| compound | symmetry | system | theory | theoretical minimum vertical gap between the valence and conduction bands [eV] |
|---|---|---|---|---|
| AsCd₃Cr₉S₁₅ | Pm, monoclinic | - | hybrid DFT (HSE06) | 0.72 |
| N₄OP₂Si | P3̄, trigonal | nonmagnetic calculation | r2SCAN+rVV10 | 4.66 |